Simulation summary

According to PET-OMat-S (machine-learned potential), willemite-II Si3N4 (I-43d) has a ΔE (vs. P63/m phase) of 95.34 meV/atom.